Computed values

trigonal Co2Al (space group P-3m1, #164) was studied in r2SCAN meta-GGA, where its bulk modulus B_0 equals 177 GPa.

monoclinic LaAsP (space group P2_1/c, #14) was studied in r2SCAN+rVV10, where its bulk modulus B_0 equals 71 GPa.

cubic titanium(II) oxide (TiO) (space group Fm-3m, #225) was studied in r2SCAN meta-GGA, where its bulk modulus B_0 equals 186 GPa.

tetragonal NbNi4P2 (space group P4_2/mnm, #136) was studied in r2SCAN meta-GGA, where its bulk modulus B_0 equals 230 GPa.

Gd4O4Se3 (space group Amm2) was studied in r2SCAN meta-GGA, where its bulk modulus B_0 equals 92 GPa.

orthorhombic magnesium thioaluminate (MgAl2S4) (space group Pnma, #62) was studied in r2SCAN+rVV10, where its bulk modulus B_0 equals 74 GPa.

monoclinic Cu2HgGeSeS3 (space group Cm, #8) was studied in r2SCAN+rVV10, where its bulk modulus B_0 equals 77 GPa.

Within r2SCAN meta-GGA, Sc3O3(BO3) (space group Cm) is found to have a bulk modulus B_0 of 144 GPa.

Within DFT (PBEsol), hexagonal La2NiP2 (space group P6_3/mmc, #194) is found to have a bulk modulus B_0 of 101 GPa.

tetragonal rubidium tetraperoxotantalate (Rb3Ta(O2)4) (space group I-42m, #121) was studied in r2SCAN meta-GGA, where its bulk modulus B_0 equals 34 GPa.

Within r2SCAN meta-GGA, hexagonal Zr4AlSnC2 (space group P-6m2, #187) is found to have a bulk modulus B_0 of 135 GPa.

tetragonal Sc5SbTe4 (space group I4/m, #87) was studied in r2SCAN meta-GGA, where its bulk modulus B_0 equals 67 GPa.

Within r2SCAN meta-GGA, monoclinic Ba3CaPd (space group Cm, #8) is found to have a bulk modulus B_0 of 13 GPa.

Within r2SCAN+rVV10, orthorhombic Cs2SnTe4 (space group Pnma, #62) is found to have a bulk modulus B_0 of 16 GPa.

Within r2SCAN meta-GGA, AlB2-type ytterbium disilicide is found to have a bulk modulus B_0 of 80 GPa.

trigonal Cs3LaBi2O6 (space group P-3m1, #164) was studied in r2SCAN+rVV10, where its bulk modulus B_0 equals 37 GPa.

orthorhombic Ca5In2As6 (space group Pbam, #55) was studied in r2SCAN+rVV10, where its bulk modulus B_0 equals 53 GPa.

orthorhombic Nd3Ni2Ge2 (space group Pbcm, #57) was studied in r2SCAN meta-GGA, where its bulk modulus B_0 equals 86 GPa.

Within r2SCAN meta-GGA, TiTa2Nb2 (space group C2/m) is found to have a bulk modulus B_0 of 171 GPa.

Within r2SCAN meta-GGA, CdAlSbS (space group R3m) is found to have a bulk modulus B_0 of 55 GPa.

Within r2SCAN meta-GGA, orthorhombic LiNb2O5 (space group Cmcm, #63) is found to have a bulk modulus B_0 of 133 GPa.

monoclinic Mn5O8 (space group C2/m, #12) was studied in r2SCAN+rVV10, where its bulk modulus B_0 equals 167 GPa.

Within r2SCAN meta-GGA, Mg6IrBi2 (space group P-62m) is found to have a bulk modulus B_0 of 49 GPa.

Within r2SCAN meta-GGA, BaNb8O14 (space group Pbam) is found to have a bulk modulus B_0 of 192 GPa.